Ba3O2Se (I4/mmm) / PBEsol / formation energy -2.15 eV/atom
ordered AlP0.2Sb0.8 (R3m) / rSCAN (remark: doubtful: it includes the strain energy of another functional's geometry) / formation energy -0.31 eV/atom
Li5Ag3MnO6 (Cc) / PBE+U / formation energy -1.52 eV/atom
Pb2ZrSnO6 (P4/mmm) / PBE / formation energy -1.93 eV/atom
LiEuPdSi2 (P4/nmm) / PBE+U / formation energy -0.48 eV/atom
CdMnSeTe (I-4m2) / MACE-MPA-0 (machine-learned potential) (remark: not the ground state) / formation energy -0.42 eV/atom
ordered Ge2.5Si0.5N4 (I-4) / PBE (remark: doubtful: it includes the strain energy of another functional's geometry) / formation energy -0.16 eV/atom
FeAuNi2 (Pmma) / AM05 (remark: doubtful: it includes the strain energy of another functional's geometry) / formation energy 0.05 eV/atom
ordered Ga0.75Al0.25As0.25Sb0.75 (R3m) / PET-MAD-S 1.6+D3(BJ) (machine-learned potential) / formation energy -0.28 eV/atom
Zr2O3Te (Pmm2) / SevenNet-0+D3(BJ) (machine-learned potential) / formation energy -2.48 eV/atom
CsLiS2 (P3m1) / LDA (remark: doubtful: it includes the strain energy of another functional's geometry) / formation energy -0.92 eV/atom
Pb3ZrSn2O9 (Cmmm) / PBEsol / formation energy -1.83 eV/atom